Within rev-vdW-DF2, the band of the antisymmetric Si-N stretch of N bonded to three Si (mixed with the skeletal bend at Si bonded to four N; the lower in wavenumber of 2 such; one mode per cell) at the reacting site after the step SiMe3(NMe2) → SiMe3* + NMe2* on bare beta-Si$_{3}$N$_{4}$ (0001) (1.5 nm² cell) (remark: the product may have lower forms) is found to have an average bond length for the stretching mode of 1.783 Å.